An O atom (bonded to 2 In, 1 Ga and 1 Zn; 2.79 Å from the defect) at interstitial H (charge -1; as H on metal; nearest metals Ga at 1.6 Å, In at 2.6 Å, Ga at 2.7 Å, Zn at 2.7 Å and Ga at 2.8 Å) in amorphous oxide with a metal composition of In:Ga:Zn = 2:1:1 was studied in DFT (r2SCAN) (remark: not checked against measurements; a learned potential made the glass; usually not the lowest form at this charge; without the cell's charged background, about 0.2 eV higher per unit of positive charge; with the core hole its sign may differ), where its initial-state ΔBE(O 1s) vs. the O mean in the defect-free film equals 0.48 eV and its initial-state O 1s core-level shift (CLS) from the same atom's binding energy in the pristine structure equals -0.02 eV.
An O atom (bonded to 1 In, 1 Ga and 2 Zn; 2.93 Å from the defect) at an O vacancy holding one H (charge -1; as H on metal; the missing O was bonded to 1 Ga and 3 Zn; nearest metals Zn at 1.7 Å, Ga at 2.1 Å, Zn at 2.5 Å, Zn at 2.8 Å and In at 2.8 Å) in amorphous oxide with a metal composition of In:Ga:Zn = 2:1:2 was studied in DFT (r2SCAN) (remark: not checked against measurements; a learned potential made the glass; it may ionize in a larger cell; metals trap two of the electrons, and in HSE06 such forms are almost never as stable as charge +1; without the cell's charged background, about 0.2 eV higher per unit of positive charge; with the core hole its sign may differ), where its initial-state ΔBE(O 1s) vs. the O mean in the defect-free film equals -0.20 eV and its initial-state O 1s core-level shift (CLS) from the same atom's binding energy in the pristine structure equals 0.29 eV.
An O atom (bonded to 4 Zn; 3.44 Å from the defect) at an O vacancy (charge 0; the missing O was bonded to 1 Ga and 3 Zn; nearest metals Ga at 1.6 Å, Zn at 1.7 Å, Zn at 1.8 Å, Zn at 2.7 Å and Zn at 3.0 Å) in amorphous In-Ga-Zn oxide (In:Ga:Zn = 1:3:6) was studied in DFT (r2SCAN) (remark: not checked against measurements; a learned potential made the glass; with the core hole its sign may differ), where its initial-state ΔBE(O 1s) vs. the O mean in the defect-free film equals 0.06 eV and its initial-state O 1s core-level shift (CLS) from the same atom's binding energy in the pristine structure equals 0.04 eV.
Within DFT (r2SCAN), an O atom (bonded to 1 In and 2 Ga; to 1 In and 3 Ga without the defect; 3.62 Å from the defect) at interstitial H (charge -1; as a hydroxyl; nearest metals Ga at 2.2 Å, In at 2.6 Å, Ga at 2.8 Å, Ga at 2.8 Å and Ga at 3.1 Å) in amorphous In-Ga-O with In:Ga = 1:5 (remark: not checked against measurements; a learned potential made the glass; metals trap two of the electrons, and in HSE06 such forms are almost never as stable as charge +1; includes a lasting rearrangement of the glass; without the cell's charged background, about 0.2 eV higher per unit of positive charge; with the core hole its sign may differ) is found to have an initial-state ΔBE(O 1s) vs. the O mean in the defect-free film of -0.64 eV and an initial-state O 1s core-level shift (CLS) from the same atom's binding energy in the pristine structure of 0.03 eV.
An O atom (bonded to 2 Ga and 1 Zn; 4.00 Å from the defect) at an O vacancy holding one H (charge +1; as H on metal; the missing O was bonded to 1 Ga and 3 Zn; nearest metals Zn at 2.0 Å, Zn at 2.0 Å, Ga at 2.1 Å, Zn at 2.1 Å and Ga at 3.2 Å) in amorphous Ga-Zn-O with Ga:Zn = 1:1 was studied in DFT (r2SCAN) (remark: not checked against measurements; a learned potential made the glass; without the cell's charged background, about 0.2 eV higher per unit of positive charge; with the core hole its sign may differ), where its initial-state ΔBE(O 1s) vs. the O mean in the defect-free film equals -0.16 eV and its initial-state O 1s core-level shift (CLS) from the same atom's binding energy in the pristine structure equals -0.08 eV.
An O atom (bonded to 3 Ga; 3.02 Å from the defect) at an O vacancy (charge +2; the missing O was bonded to 1 In, 1 Ga and 2 Zn; nearest metals Ga at 1.9 Å, Zn at 2.3 Å, Zn at 2.3 Å, In at 2.8 Å and Zn at 3.4 Å) in amorphous oxide with a metal composition of In:Ga:Zn = 1:3:2 was studied in DFT (r2SCAN) (remark: not checked against measurements; a learned potential made the glass; without the cell's charged background, about 0.2 eV higher per unit of positive charge; with the core hole its sign may differ), where its initial-state ΔBE(O 1s) vs. the O mean in the defect-free film equals 0.76 eV and its initial-state O 1s core-level shift (CLS) from the same atom's binding energy in the pristine structure equals -0.27 eV.
Within DFT (r2SCAN), an O atom (of a hydroxyl; neighbours In at 2.13 Å (which has 6 O), In at 2.16 Å (6 O); H at 0.992 Å; 0.99 Å from the defect) at interstitial H (charge +1; as a hydroxyl; nearest metals In at 2.6 Å, In at 2.7 Å, In at 3.0 Å, In at 3.1 Å and In at 3.1 Å) in amorphous In-Zn-O with In:Zn = 2:1 (remark: not checked against measurements; a learned potential made the glass; includes a lasting rearrangement of the glass; without the cell's charged background, about 0.2 eV higher per unit of positive charge; with the core hole its sign may differ) is found to have an initial-state ΔBE(O 1s) vs. the O mean in the defect-free film of 0.17 eV and an initial-state O 1s core-level shift (CLS) from the same atom's binding energy in the pristine structure of 0.57 eV.
Within DFT (r2SCAN), an O atom (bonded to 4 Zn; 3.18 Å from the defect) at an O vacancy (charge 0; the missing O was bonded to 1 Ga and 2 Zn; nearest metals Zn at 1.6 Å, Zn at 1.6 Å, Ga at 2.4 Å, Zn at 2.7 Å and Zn at 2.8 Å) in amorphous Ga-Zn oxide (Ga:Zn = 1:5) (remark: not checked against measurements; a learned potential made the glass; with the core hole its sign may differ) is found to have an initial-state ΔBE(O 1s) vs. the O mean in the defect-free film of -0.20 eV and an initial-state O 1s core-level shift (CLS) from the same atom's binding energy in the pristine structure of -0.18 eV.
Within DFT (r2SCAN), an O atom (bonded to 4 In; 2.46 Å from the defect) at interstitial H (charge -1; as H on metal; nearest metals In at 1.8 Å, In at 2.3 Å, In at 2.5 Å, In at 3.1 Å and In at 3.1 Å) in amorphous In-Zn-O with In:Zn = 5:1 (remark: not checked against measurements; a learned potential made the glass; usually not the lowest form at this charge; includes a lasting rearrangement of the glass; without the cell's charged background, about 0.2 eV higher per unit of positive charge; with the core hole its sign may differ) is found to have an initial-state ΔBE(O 1s) vs. the O mean in the defect-free film of -0.47 eV and an initial-state O 1s core-level shift (CLS) from the same atom's binding energy in the pristine structure of -0.21 eV.
Within DFT (r2SCAN), an O atom (bonded to 1 In and 3 Zn; 3.23 Å from the defect) at an O vacancy holding one H (charge -1; as H on metal; the missing O was bonded to 4 Zn; nearest metals Zn at 1.7 Å, Zn at 1.7 Å, Zn at 1.9 Å, Zn at 2.3 Å and Zn at 3.2 Å) in amorphous In-Zn-O with In:Zn = 1:2 (remark: not checked against measurements; a learned potential made the glass; it may ionize in a larger cell; metals trap two of the electrons, and in HSE06 such forms are almost never as stable as charge +1; without the cell's charged background, about 0.2 eV higher per unit of positive charge; with the core hole its sign may differ) is found to have an initial-state ΔBE(O 1s) vs. the O mean in the defect-free film of 0.28 eV and an initial-state O 1s core-level shift (CLS) from the same atom's binding energy in the pristine structure of -0.06 eV.
Within DFT (r2SCAN), an O atom (bonded to 3 Ga; 3.60 Å from the defect) at an O vacancy holding two H (charge 0; as two H on metals; the missing O was bonded to 3 Ga; nearest metals Ga at 1.7 Å, Ga at 1.9 Å, Ga at 2.0 Å, Ga at 3.2 Å and Zn at 3.2 Å) in amorphous Ga-Zn-O with Ga:Zn = 5:1 (remark: not checked against measurements; a learned potential made the glass; includes a lasting rearrangement of the glass; with the core hole its sign may differ) is found to have an initial-state ΔBE(O 1s) vs. the O mean in the defect-free film of 0.21 eV and an initial-state O 1s core-level shift (CLS) from the same atom's binding energy in the pristine structure of -0.51 eV.
Within DFT (r2SCAN), an O atom (bonded to 1 In and 3 Ga; 3.96 Å from the defect) at interstitial H (charge +1; as a hydroxyl; nearest metals Ga at 2.3 Å, Ga at 2.6 Å, In at 2.6 Å, In at 3.0 Å and Ga at 3.0 Å) in amorphous oxide with a metal composition of In:Ga:Zn = 2:3:1 (remark: not checked against measurements; a learned potential made the glass; without the cell's charged background, about 0.2 eV higher per unit of positive charge; with the core hole its sign may differ) is found to have an initial-state ΔBE(O 1s) vs. the O mean in the defect-free film of 0.59 eV and an initial-state O 1s core-level shift (CLS) from the same atom's binding energy in the pristine structure of 0.04 eV.
An O atom (bonded to 1 In, 1 Ga and 1 Zn; 2.84 Å from the defect) at interstitial H (charge -1; as H on metal; nearest metals Zn at 1.6 Å, Zn at 1.7 Å, Ga at 3.0 Å, Ga at 3.1 Å and Zn at 3.6 Å) in amorphous oxide with a metal composition of In:Ga:Zn = 1:1:4 was studied in DFT (r2SCAN) (remark: not checked against measurements; a learned potential made the glass; usually not the lowest form at this charge; without the cell's charged background, about 0.2 eV higher per unit of positive charge; with the core hole its sign may differ), where its initial-state ΔBE(O 1s) vs. the O mean in the defect-free film equals -0.15 eV and its initial-state O 1s core-level shift (CLS) from the same atom's binding energy in the pristine structure equals 0.20 eV.
An O atom (bonded to 3 In; 2.72 Å from the defect) at an O vacancy holding one H (charge -1; as H on metal; the missing O was bonded to 4 In; nearest metals In at 1.7 Å, In at 1.9 Å, In at 2.6 Å, In at 2.6 Å and In at 4.0 Å) in amorphous In-Ga-Zn oxide (In:Ga:Zn = 10:1:1) was studied in DFT (r2SCAN) (remark: not checked against measurements; a learned potential made the glass; it may ionize in a larger cell; metals trap two of the electrons, and in HSE06 such forms are almost never as stable as charge +1; without the cell's charged background, about 0.2 eV higher per unit of positive charge; with the core hole its sign may differ), where its initial-state ΔBE(O 1s) vs. the O mean in the defect-free film equals -0.19 eV and its initial-state O 1s core-level shift (CLS) from the same atom's binding energy in the pristine structure equals -0.29 eV.
Within DFT (r2SCAN), an O atom (bonded to 3 In and 1 Zn; 2.96 Å from the defect) at an O vacancy (charge 0; the missing O was bonded to 1 Ga and 2 Zn; nearest metals Ga at 1.4 Å, Zn at 1.5 Å, Zn at 2.1 Å, Zn at 3.1 Å and In at 3.5 Å) in amorphous oxide with a metal composition of In:Ga:Zn = 2:1:3 (remark: not checked against measurements; a learned potential made the glass; with the core hole its sign may differ) is found to have an initial-state ΔBE(O 1s) vs. the O mean in the defect-free film of -0.16 eV and an initial-state O 1s core-level shift (CLS) from the same atom's binding energy in the pristine structure of 0.05 eV.
Within DFT (r2SCAN), an O atom (bonded to 4 In; 3.35 Å from the defect) at interstitial H (charge -1; as a hydroxyl; nearest metals Zn at 2.6 Å, In at 2.9 Å, In at 2.9 Å, Ga at 3.0 Å and In at 3.1 Å) in amorphous oxide with a metal composition of In:Ga:Zn = 3:1:1 (remark: not checked against measurements; a learned potential made the glass; it may ionize in a larger cell; metals trap two of the electrons, and in HSE06 such forms are almost never as stable as charge +1; without the cell's charged background, about 0.2 eV higher per unit of positive charge; with the core hole its sign may differ) is found to have an initial-state ΔBE(O 1s) vs. the O mean in the defect-free film of -0.09 eV and an initial-state O 1s core-level shift (CLS) from the same atom's binding energy in the pristine structure of -0.20 eV.
An O atom (bonded to 2 In and 1 Ga; 3.31 Å from the defect) at interstitial H (charge -1; as a hydroxyl; nearest metals Ga at 2.5 Å, In at 2.5 Å, In at 2.7 Å, In at 2.7 Å and In at 2.8 Å) in amorphous In-Ga-O with In:Ga = 1:1 was studied in DFT (r2SCAN) (remark: not checked against measurements; a learned potential made the glass; it may ionize in a larger cell; metals trap two of the electrons, and in HSE06 such forms are almost never as stable as charge +1; includes a lasting rearrangement of the glass; without the cell's charged background, about 0.2 eV higher per unit of positive charge; with the core hole its sign may differ), where its initial-state ΔBE(O 1s) vs. the O mean in the defect-free film equals -0.04 eV and its initial-state O 1s core-level shift (CLS) from the same atom's binding energy in the pristine structure equals 0.08 eV.
Within DFT (r2SCAN), an O atom (bonded to 2 Ga and 1 Zn; 3.05 Å from the defect) at interstitial H (charge +1; as a hydroxyl; nearest metals Zn at 2.5 Å, Ga at 2.5 Å, Ga at 2.6 Å, Zn at 2.6 Å and Ga at 2.7 Å) in amorphous oxide with a metal composition of In:Ga:Zn = 1:4:1 (remark: not checked against measurements; a learned potential made the glass; without the cell's charged background, about 0.2 eV higher per unit of positive charge; with the core hole its sign may differ) is found to have an initial-state ΔBE(O 1s) vs. the O mean in the defect-free film of -0.34 eV and an initial-state O 1s core-level shift (CLS) from the same atom's binding energy in the pristine structure of 0.04 eV.
Within DFT (r2SCAN), an O atom (bonded to 2 In and 2 Zn; 2.85 Å from the defect) at interstitial H (charge +1; as a hydroxyl; nearest metals Zn at 2.4 Å, Zn at 2.4 Å, In at 2.6 Å, Ga at 2.7 Å and In at 2.9 Å) in amorphous oxide with a metal composition of In:Ga:Zn = 5:1:6 (remark: not checked against measurements; a learned potential made the glass; without the cell's charged background, about 0.2 eV higher per unit of positive charge; with the core hole its sign may differ) is found to have an initial-state ΔBE(O 1s) vs. the O mean in the defect-free film of 0.01 eV and an initial-state O 1s core-level shift (CLS) from the same atom's binding energy in the pristine structure of -0.22 eV.
An O atom (bonded to 2 Ga and 2 Zn; 3.17 Å from the defect) at an O vacancy (charge +2; the missing O was bonded to 2 In and 1 Ga; nearest metals Ga at 2.3 Å, In at 2.5 Å, Zn at 2.6 Å, In at 2.9 Å and Zn at 3.2 Å) in melt-quenched amorphous InGaZnO4 (quench rate 3 K/ps) was studied in DFT (r2SCAN) (remark: not checked against measurements; a learned potential made the glass; includes a lasting rearrangement of the glass; without the cell's charged background, about 0.2 eV higher per unit of positive charge; with the core hole its sign may differ), where its initial-state ΔBE(O 1s) vs. the O mean in the defect-free film equals 0.22 eV and its initial-state O 1s core-level shift (CLS) from the same atom's binding energy in the pristine structure equals 0.09 eV.
Within DFT (r2SCAN), an O atom (bonded to 1 In and 2 Ga; 2.91 Å from the defect) (the lower in shift of 2 such) at an O vacancy (charge 0; the missing O was bonded to 1 In and 2 Ga; nearest metals Ga at 1.5 Å, In at 1.5 Å, Ga at 2.5 Å, Ga at 3.3 Å and In at 3.4 Å) in amorphous In-Ga-O with In:Ga = 1:2 (remark: not checked against measurements; a learned potential made the glass; with the core hole its sign may differ) is found to have an initial-state ΔBE(O 1s) vs. the O mean in the defect-free film of -0.12 eV and an initial-state O 1s core-level shift (CLS) from the same atom's binding energy in the pristine structure of 0.01 eV.
Within DFT (r2SCAN), an O atom (bonded to 1 Ga and 3 Zn; 3.31 Å from the defect) at an O vacancy (charge 0; the missing O was bonded to 4 Zn; nearest metals Zn at 1.5 Å, Zn at 1.6 Å, Zn at 1.9 Å, Zn at 2.2 Å and Zn at 3.1 Å) in amorphous Ga-Zn-O with Ga:Zn = 1:2 (remark: not checked against measurements; a learned potential made the glass; with the core hole its sign may differ) is found to have an initial-state ΔBE(O 1s) vs. the O mean in the defect-free film of 0.36 eV and an initial-state O 1s core-level shift (CLS) from the same atom's binding energy in the pristine structure of 0.05 eV.
Within DFT (r2SCAN), an O atom (bonded to 1 In, 1 Ga and 2 Zn; 2.62 Å from the defect) at an O vacancy holding one H (charge -1; as H on metal; the missing O was bonded to 1 In, 1 Ga and 2 Zn; nearest metals Ga at 1.8 Å, Zn at 1.8 Å, In at 2.4 Å, Zn at 2.4 Å and Ga at 2.6 Å) in amorphous oxide with a metal composition of In:Ga:Zn = 3:2:1 (remark: not checked against measurements; a learned potential made the glass; it may ionize in a larger cell; metals trap two of the electrons, and in HSE06 such forms are almost never as stable as charge +1; without the cell's charged background, about 0.2 eV higher per unit of positive charge; with the core hole its sign may differ) is found to have an initial-state ΔBE(O 1s) vs. the O mean in the defect-free film of -0.58 eV and an initial-state O 1s core-level shift (CLS) from the same atom's binding energy in the pristine structure of -0.02 eV.
An O atom (bonded to 4 Ga; to 3 Ga without the defect; 2.85 Å from the defect) at interstitial H (charge -1; as a hydroxyl; nearest metals Ga at 2.4 Å, Ga at 2.5 Å, Ga at 2.7 Å, Ga at 2.7 Å and Ga at 2.8 Å) in amorphous Ga2O3 was studied in DFT (r2SCAN) (remark: not checked against measurements; a learned potential made the glass; metals trap two of the electrons; without the cell's charged background, about 0.2 eV higher per unit of positive charge; with the core hole its sign may differ), where its initial-state ΔBE(O 1s) vs. the O mean in the defect-free film equals -0.01 eV and its initial-state O 1s core-level shift (CLS) from the same atom's binding energy in the pristine structure equals 0.07 eV.
An O atom (bonded to 4 In; 3.98 Å from the defect) at interstitial H (charge +1; as a hydroxyl; nearest metals In at 2.5 Å, In at 2.6 Å, In at 2.6 Å, In at 3.0 Å and In at 3.4 Å) in amorphous form of In2O3 was studied in DFT (r2SCAN) (remark: not checked against measurements; a learned potential made the glass; without the cell's charged background, about 0.2 eV higher per unit of positive charge; with the core hole its sign may differ), where its initial-state ΔBE(O 1s) vs. the O mean in the defect-free film equals 0.39 eV and its initial-state O 1s core-level shift (CLS) from the same atom's binding energy in the pristine structure equals 0.16 eV.
An O atom (bonded to 1 Ga and 2 Zn; 3.75 Å from the defect) at an O vacancy with one H 4.8 Å away (charge -1; as H on metal; the missing O was bonded to 1 In and 2 Zn; the metals nearest to the vacant site are In at 1.4 Å, Zn at 2.0 Å, Zn at 2.5 Å, Zn at 3.1 Å and Zn at 3.3 Å) in amorphous oxide with a metal composition of In:Ga:Zn = 1:1:2 was studied in DFT (r2SCAN) (remark: not checked against measurements; a learned potential made the glass; metals trap two of the electrons, and in HSE06 such forms are almost never as stable as charge +1; without the cell's charged background, about 0.2 eV higher per unit of positive charge; with the core hole its sign may differ), where its initial-state ΔBE(O 1s) vs. the O mean in the defect-free film equals -0.32 eV and its initial-state O 1s core-level shift (CLS) from the same atom's binding energy in the pristine structure equals 0.14 eV.
An O atom (neighbours Zn at 1.88 Å (which has 3 O), Zn at 1.95 Å (4 O), Zn at 1.99 Å (4 O), Zn at 2.00 Å (4 O); 3.8 Å from the defect) at an O vacancy with one H 3.4 Å away (charge -1; as H on metal; the missing O was bonded to 3 In and 1 Zn; the metals nearest to the vacant site are In at 1.7 Å, Zn at 2.0 Å, Zn at 2.2 Å, Zn at 2.7 Å and Zn at 3.0 Å) in amorphous In-Zn-O with In:Zn = 1:3 was studied in DFT (r2SCAN) (remark: not checked against measurements; a learned potential made the glass; it may ionize in a larger cell; metals trap two of the electrons, and in HSE06 such forms are almost never as stable as charge +1; without the cell's charged background, about 0.2 eV higher per unit of positive charge; with the core hole its sign may differ), where its initial-state ΔBE(O 1s) vs. the O mean in the defect-free film equals 0.61 eV and its initial-state O 1s core-level shift (CLS) from the same atom's binding energy in the pristine structure equals 0.43 eV.
An O atom (bonded to 3 In; 3.04 Å from the defect) at an O vacancy (charge 0; the missing O was bonded to 3 In; nearest metals In at 1.6 Å, In at 2.2 Å, In at 2.6 Å, In at 2.8 Å and Ga at 3.0 Å) in amorphous In-Ga oxide (In:Ga = 3:1) was studied in DFT (r2SCAN) (remark: not checked against measurements; a learned potential made the glass; with the core hole its sign may differ), where its initial-state ΔBE(O 1s) vs. the O mean in the defect-free film equals 0.16 eV and its initial-state O 1s core-level shift (CLS) from the same atom's binding energy in the pristine structure equals 0.04 eV.
Within DFT (r2SCAN), an O atom (bonded to 1 In and 3 Zn; to 1 In and 4 Zn without the defect; 2.14 Å from the defect) at an O vacancy (charge +2; the missing O was bonded to 4 Zn; nearest metals Zn at 1.9 Å, Zn at 2.0 Å, Zn at 2.1 Å, Zn at 2.9 Å and Zn at 3.3 Å) in amorphous In-Zn-O with In:Zn = 1:5 (remark: not checked against measurements; a learned potential made the glass; without the cell's charged background, about 0.2 eV higher per unit of positive charge; with the core hole its sign may differ) is found to have an initial-state ΔBE(O 1s) vs. the O mean in the defect-free film of -0.44 eV and an initial-state O 1s core-level shift (CLS) from the same atom's binding energy in the pristine structure of 0.23 eV.
Within DFT (r2SCAN), an O atom (bonded to 2 Ga and 1 Zn; 2.95 Å from the defect) at an O vacancy holding one H (charge +1; as H on metal; the missing O was bonded to 3 Ga; nearest metals Ga at 1.8 Å, Ga at 1.9 Å, Ga at 2.9 Å, Ga at 3.5 Å and Zn at 3.5 Å) in amorphous Ga-Zn oxide (Ga:Zn = 2:1) (remark: not checked against measurements; a learned potential made the glass; without the cell's charged background, about 0.2 eV higher per unit of positive charge; with the core hole its sign may differ) is found to have an initial-state ΔBE(O 1s) vs. the O mean in the defect-free film of 0.18 eV and an initial-state O 1s core-level shift (CLS) from the same atom's binding energy in the pristine structure of 0.16 eV.
Within DFT (r2SCAN), an O atom (bonded to 3 In; 2.89 Å from the defect) at an O vacancy (charge +2; the missing O was bonded to 2 In and 1 Ga; nearest metals Ga at 2.1 Å, In at 2.3 Å, In at 2.4 Å, In at 3.4 Å and In at 3.6 Å) in amorphous In-Ga-O with In:Ga = 2:1 (remark: not checked against measurements; a learned potential made the glass; without the cell's charged background, about 0.2 eV higher per unit of positive charge; with the core hole its sign may differ) is found to have an initial-state ΔBE(O 1s) vs. the O mean in the defect-free film of -0.06 eV and an initial-state O 1s core-level shift (CLS) from the same atom's binding energy in the pristine structure of 0.02 eV.
An O atom (bonded to 1 In and 2 Zn; 3.92 Å from the defect) at interstitial H (charge +1; as a hydroxyl; nearest metals Zn at 2.5 Å, In at 2.5 Å, In at 2.8 Å, In at 2.9 Å and Ga at 2.9 Å) in amorphous oxide with a metal composition of In:Ga:Zn = 3:1:2 was studied in DFT (r2SCAN) (remark: not checked against measurements; a learned potential made the glass; without the cell's charged background, about 0.2 eV higher per unit of positive charge; with the core hole its sign may differ), where its initial-state ΔBE(O 1s) vs. the O mean in the defect-free film equals -0.20 eV and its initial-state O 1s core-level shift (CLS) from the same atom's binding energy in the pristine structure equals 0.10 eV.